DFT results

SrCuGe (P6_3/mmc, hexagonal) / GGA-PBEsol / mean density of states in a window of roughly ±0.2 eV centred on E_F: 0.803 states/eV per atom
KGeO6I (P312, trigonal), +2.4% uniaxial strain parallel to [1-100] / GGA-PBEsol / E_strain: 3.762 meV/atom / stress along the uniaxial loading direction (positive for tension): 3.416 GPa
PdZr2 (I4/mcm, tetragonal) / r²SCAN / ρ_calc: 7.934 g/cc / nearest-neighbor distance averaged over all atoms: 2.808 Å / lattice constant a: 6.682 Å / unit-cell edge length c: 5.417 Å / average distance from the Zr site to its 15 nearest neighbors: 3.256 Å; vs measured: PdZr2 (amorphous): density 7.97 g/cm³ (melt-spun metallic glass, nominal composition)
hcp Sc (P63/mmc) / MS-B86bl / mean density of states in a window of roughly ±0.4 eV centred on E_F: 1.735 states/eV per atom / intraband plasma frequency ω_p (isotropic average): 3.677 eV / ab-plane unscreened plasma frequency: 3.052 eV / Drude ħω_p (c-axis component): 4.683 eV / ρ_0λ averaged over transport directions: 9.271 10⁻¹⁶ Ω m² / basal-plane ρλ: 15.00 10⁻¹⁶ Ω m²